First-principles data

With DFT-r2SCAN, we obtain for the Rh-Pd-Ga compound Rh3PdGa4 [Pmmm, No. 47] a unscreened plasma energy of free electrons of 5.16 eV, a least unscreened plasma energy over polarisations of 4.89 eV, a lowest plasmon of 19.40 eV, a sunlight absorbed by an opaque piece of 43 %, a daylight through a 10 nm film of 34 % and a width of hyperbolic range of 0.00 eV.